Simulation summary

Within r2SCAN, a (10-11)-oriented Rh<sub>3</sub>Se<sub>8</sub> surface (space group R-3) (slab: large) is found to have a r2SCAN-calculated hydrogen adsorption energy ΔE_H of -0.49 eV, a ΔE<sub>ads</sub>(OOH) at the r²SCAN level of 3.48 eV and a r²SCAN adsorption energy difference ΔE_H − ΔE_OOH of -3.97 eV. Within r2SCAN, Pt<sub>3</sub>Ce (space group Pm-3m) is found to have an average surface energy of the equilibrium crystal shape of 1.53 J m-2, a flatness of the Wulff polyhedron of 1, an elongation of the Wulff shape of 1, a sphericity of the Wulff shape of 0.94 and a ΔE<sub>f</sub> (5 nm particle) of -0.793 eV per atom. The (11-1) surface of Si2Te2SeS (space group C2) was studied in r2SCAN+rVV10, where its E<sub>surf</sub> equals 0.52 J m-2. Within r2SCAN+rVV10, IrInTeS<sub>3</sub> (space group P3m1) is found to have a bulk modulus of 53 GPa.